DFT results

RuAl1−xScx (x = 0.5) (Pm-3m), random-alloy phase by r2SCAN → mean nearest neighbour distances (Ru–Al) 2.64 Å, mean nearest neighbour distances (Ru–Sc) 2.71 Å
CdxMg1−xTe (x = 0.371) (F-43m), random-alloy phase by r2SCAN+rVV10 → mean nearest neighbour distances (Cd–Te) 2.83 Å, mean nearest neighbour distances (Mg–Te) 2.79 Å
ZnSi(As1−xPx)2 (x = 0.25) (I-42d), random-alloy phase by r2SCAN → mean nearest neighbour distances (Zn–As) 2.44 Å, mean nearest neighbour distances (Zn–P) 2.38 Å, mean nearest neighbour distances (Si–As) 2.36 Å, mean nearest neighbour distances (Si–P) 2.28 Å
SnxPt1−xO2 (x = 0.75) (P42/mnm), random-alloy phase by r2SCAN → mean nearest neighbour distances (Sn–O) 2.06 Å, mean nearest neighbour distances (Pt–O) 2.02 Å
CaGe1−xSnx (x = 0.267) (Cmcm), random-alloy phase by r2SCAN → mean nearest neighbour distances (Ge–Ge) 2.61 Å, mean nearest neighbour distances (Ge–Sn) 2.74 Å, mean nearest neighbour distances (Sn–Sn) 2.88 Å
SnxZr1−xSe2 (x = 0.485) (P-3m1), random-alloy phase by r2SCAN+rVV10 → mean nearest neighbour distances (Sn–Se) 2.71 Å, mean nearest neighbour distances (Zr–Se) 2.70 Å
Zr0.25Ti0.75Si (Pnma), random alloy by r2SCAN → mean nearest neighbour distances (Zr–Si) 2.71 Å, mean nearest neighbour distances (Ti–Si) 2.65 Å
Al0.75Mo0.25N (P63mc), random alloy by r2SCAN → mean nearest neighbour distances (Al–N) 1.90 Å, mean nearest neighbour distances (Mo–N) 2.09 Å
(BaxCa1−x)2CuO3 (x = 0.75) (Immm), random-alloy phase by r2SCAN → mean nearest neighbour distances (Ba–O) 2.73 Å, mean nearest neighbour distances (Ca–O) 2.57 Å
(CoxIr1−x)2Al9 (x = 0.25) (P21/c), random-alloy phase by r2SCAN → mean nearest neighbour distances (Co–Al) 2.46 Å, mean nearest neighbour distances (Ir–Al) 2.54 Å
ZnTe1−xSex (x = 0.889) (F-43m), random-alloy phase by r2SCAN+rVV10 → mean nearest neighbour distances (Zn–Te) 2.59 Å, mean nearest neighbour distances (Zn–Se) 2.45 Å
Gd2TiRuO7 (Fd-3m), random-alloy phase by r2SCAN → mean nearest neighbour distances (Ti–O) 1.97 Å, mean nearest neighbour distances (Ru–O) 2.00 Å